First-principles data

The complex formed by a F interstitial defect and an O interstitial defect in diamond cubic silicon in Fd-3m, cubic (charge 0, spin 1/2, about Cs symmetry, nucleus: Si with 4 Si at 2.34 to 2.36 Å, 5.39 Å from the atom with the most spin, mean of 2 alike) was studied in r2SCAN on HSE06 geometries (remark: this charge is never the stable one), where its N↑ − N↓ in the atom's Voronoi cell equals 0.031 electrons. The complex formed by a H interstitial defect and a N interstitial defect in 4H-silicon carbide in P63mc, hexagonal (4H polytype, charge +1, spin 1/2, about Cs symmetry, nucleus: Si with 1 N at 1.77 Å and 3 C at 1.82 to 1.88 Å, 1.77 Å from the atom with the most spin) was studied in PBEsol on HSE06 geometries, where its N↑ − N↓ in the atom's Voronoi cell equals 0.009 electrons. Within PBEsol on HSE06 geometries, interstitial O in monoclinic hafnium oxide (charge -1, spin 1/2, about C1 symmetry, nucleus: Hf with 8 O at 2.06 to 2.31 Å, 2.1 Å from the atom with the most spin) (remark: this charge is never the stable one) is found to have a N↑ − N↓ in the atom's Voronoi cell of -0.011 electrons. The complex formed by substitutional P on the Si site and a H interstitial defect in beta-silicon nitride in P63/m, hexagonal (charge -1, spin 1/2, about C1 symmetry, nucleus: Si with 4 N at 1.72 to 1.74 Å, 2.59 Å from the atom with the most spin) was studied in HSE06 hybrid DFT (remark: this charge is never the stable one), where its N↑ − N↓ in the atom's Voronoi cell equals 0.036 electrons, its l = 0 projected spin population in the atom's PAW sphere equals 0.002 electrons, its site-projected net spin of p character (PAW sphere) equals 0.003 electrons and its d-orbital spin population in the atom's PAW sphere equals 0.010 electrons. Within r2SCAN on HSE06 geometries, the complex formed by substitutional F on the O site and substitutional Mg on the In site in bixbyite indium oxide in Ia-3, cubic (charge +1, spin 1/2, on the In site with 6 O at a mean 2.18 Å, about C1 symmetry, nucleus: F with 1 Mg at 2.14 Å and 3 In at 2.23 to 2.42 Å, part of the defect, 3.02 Å from the atom with the most spin) is found to have a N↑ − N↓ in the atom's Voronoi cell of 0.000 electrons. Within DD-PBE0 on HSE06 geometries, substitutional C on the O site in low quartz (silica) (charge 0, spin 1, about C1 symmetry, nucleus: Si with 3 O at 1.61 to 1.62 Å and 1 C at 1.79 Å, 1.79 Å from the atom with the most spin, the lower in isotropic coupling's size of 2 such) is found to have a N↑ − N↓ in the atom's Voronoi cell of 0.042 electrons. Within r2SCAN on HSE06 geometries, a H interstitial defect in zinc-blende gallium arsenide in F-43m, cubic (charge 0, spin 1/2, about C3v symmetry, nucleus: Ga with 4 As at 2.43 to 2.46 Å, 6.8 Å from the atom with the most spin, mean of 3 alike) (remark: this charge is never the stable one) is found to have a N↑ − N↓ in the atom's Voronoi cell of 0.013 electrons. A vacancy of O next to a vacancy of O in Si2N2O in Cmc21 (charge +1, spin 1/2, about Cs symmetry, nucleus: Si with 3 N at 1.69 to 1.70 Å, with the most spin, mean of 2 alike) was studied in HSE06 hybrid DFT (remark: this charge is never the stable one), where its N↑ − N↓ in the atom's Voronoi cell equals 0.300 electrons, its l = 0 projected spin population in the atom's PAW sphere equals 0.018 electrons, its site-projected net spin of p character (PAW sphere) equals 0.056 electrons and its d-orbital spin population in the atom's PAW sphere equals 0.018 electrons. Within PBEsol on HSE06 geometries, an indium–phosphorus divacancy in zinc-blende indium phosphide (charge -1, spin 1/2, about C3v symmetry, nucleus: In with 3 P at 2.53 to 2.54 Å, with the most spin, mean of 3 alike) (remark: this charge is never the stable one) is found to have a N↑ − N↓ in the atom's Voronoi cell of 0.187 electrons. Within PBEsol on HSE06 geometries, the complex formed by substitutional W on the In site and the Zn vacancy in IGZO (InGaZnO4) in P2/m, monoclinic (Ga and Zn ordered in rows, charge +2, spin 1/2, on the In site with 6 O at a mean 2.19 Å, about C1 symmetry, nucleus: W with 7 O at 1.80 to 2.38 Å, part of the defect, 4.26 Å from the atom with the most spin) (remark: not fully relaxed) is found to have a N↑ − N↓ in the atom's Voronoi cell of 0.000 electrons. Within r2SCAN on HSE06 geometries, Ga on Sn's site in rutile SnO2 in P42/mnm (charge +1, spin 1, about C2v symmetry, nucleus: Sn with 6 O at 2.05 to 2.09 Å, 3.57 Å from the atom with the most spin, mean of 4 alike) is found to have a N↑ − N↓ in the atom's Voronoi cell of -0.001 electrons. Within r2SCAN on HSE06 geometries, a Cu substitutional in carbon (C) in Fd-3m, cubic (charge +1, spin 1, about C3v symmetry, nucleus: C with 4 C at 1.53 to 1.55 Å, 3.86 Å from the atom with the most spin, mean of 3 alike) is found to have a N↑ − N↓ in the atom's Voronoi cell of 0.028 electrons.